formula	symmetry	system	theory	remark	common logarithm of the vacancy content per matrix atom that puts half of the B in B–vacancy complexes at 100 °C	common logarithm of the vacancy content per matrix atom that puts half of the B in B–vacancy complexes at 400 °C	common logarithm of the vacancy content per matrix atom that puts half of the B in B–vacancy complexes at 800 °C
TiAlN2	I4_1/amd	B bound to the Al vacancy	r2SCAN meta-GGA	not checked against measurements; the lone vacancy reconstructs, with one Ti atom moved from its own site to a site of Al	-55.6	-30.8	-19.4
columbium carbide	Fm-3m	B bound to the Nb vacancy	RPBE on rescaled r2SCAN geometries	not checked against measurements	-42.8	-23.9	-15.2